{"formula": "SnCa3", "sg": "Pm-3m, #221", "xc": "r2SCAN+SOC", "E_form [eV per atom]": -0.5}
{"formula": "ordered Hg0.25Mg0.75Te", "sg": "P-43m, #215", "xc": "LDA", "remark": "doubtful", "ε_∞ (isotropic average)": 7.421, "directionally averaged long-wavelength refractive index": 2.724}
{"formula": "Al2B3N5", "sg": "I-4m2, #119", "case": "external pressure of 10 GPa", "xc": "SCAN", "cell volume per atom [Å3/atom]": 7}
{"formula": "Sr3SSe2", "sg": "P-3m1, #164", "xc": "PBEsol", "θ_D from the mean sound velocity [K]": 286.4}
{"formula": "PdSrCl4", "sg": "I4/mcm, #140", "xc": "HSE06", "E_form [eV per atom]": -1.7}
{"formula": "ZnK2GeCl6", "sg": "R3, #146", "case": "(10-10) biaxial strain, ε = -1.5%", "xc": "HSE06", "cell volume per atom [Å3/atom]": 34}
{"formula": "Ge5Si", "sg": "P3m1", "case": "+1.6% uniaxial strain along [0001]", "xc": "HSE06", "calculated direct band gap [eV]": 1.089}
{"formula": "Al3InP2SbAs", "sg": "Amm2, #38", "xc": "GFN1-xTB (tight binding)", "remark": "without LO-TO splitting", "ω_max(Γ) [cm^-1]": 395}
{"formula": "Sr3BSbO3", "sg": "P63/mmc, #194", "xc": "PET-OMat-S (machine-learned potential)", "polycrystalline shear modulus in the Voigt-Reuss-Hill approximation [GPa]": 32.92, "isotropic Young's modulus in the Voigt–Reuss–Hill (VRH) scheme [GPa]": 81.64, "elastic tensor component C11 [GPa]": 114.3, "elastic tensor component C12 [GPa]": 36.93, "elastic tensor component C13 [GPa]": 26.01, "elastic tensor component C33 [GPa]": 76.26}
{"formula": "AgLiB2S4", "sg": "I-4, #82", "xc": "LAK", "E_form [eV per atom]": -0.7}
{"formula": "Cr3V2", "sg": "I4/mmm, #139", "case": "(110) plane strained biaxially by +1%, remaining dimensions unchanged", "xc": "HSE06", "D(E) averaged from about 0.2 eV below to about 0.2 eV above E_F [states/eV per atom]": 0.543, "strain energy E_s [meV atom⁻¹]": 3.940, "mean in-plane stress (negative in compression) [GPa]": 5.216}
{"formula": "BaSr2In4O9", "sg": "R32", "xc": "PBEsol", "remark": "doubtful", "harmonic mean of the directional hole effective masses [m_0]": 1.943}